## Al1 As9 Cd5 Gd1 Sb3 Sn5 (space group P1, No. 1)
HSEsol results
heat of formation: -0.22 eV per atom

## Ag9 Cu3 O16 V4 (space group P1, No. 1), (12-2) slab
r2SCAN meta-GGA results
surface energy per unit area: 0.48 J/m²